a 3-atom Re cluster on α-cristobalite SiO2(101) with 2.4 OSiMe3 and 2.4 OH per nm², lowest heaped or upright form
functional: r2SCAN+rVV10
remark: may include a change of the surface itself; an atom lies within the surface
r_min(Re-Re) within the cluster: 2.18 Å
nearest-neighbour distance to surface H: 2.09 Å
Q_Bader of the cluster: 0.19 e
net spin magnetization of the cluster by Hirshfeld partitioning: 1.0 μ_B
energy to detach the cluster from the support with its shape held frozen (positive if bound): 2.06 eV